First-principles data

CH2C(C)C(C)CH2O adsorbed on Ru(0001) precovered with 11.8 O per nm², 1.02 nm² cell
functional: rev-vdW-DF2
q_ads (Bader): -0.94 e
work function shift upon adsorption: -1.30 eV
highest harmonic vibrational frequency of the adsorbate: 3156 1/cm